We ran r2SCAN+rVV10 on the reaction Na-O + H2O → Na-OH + H-O of one molecule with one Na-O bond in amorphous Na2Si2O5 network (at one 2.2 Å bond picked as typical, with the attacked Na bonded to 6 O, and the leaving O to 1 Si and 3 Na at angles of 93°, 103° and 124° to the bond, with the molecule beside it, before it reacts) (remark: a learned potential made the glass; other bonds change too) and found that its attacked-Na Bader charge is 0.87 e, its AIM charge on the departing oxygen atom is -1.62 e, its net atomic charge of the molecule's O from Bader analysis is -1.38 e and its AIM charge on the hydrogen atom being transferred is 0.64 e.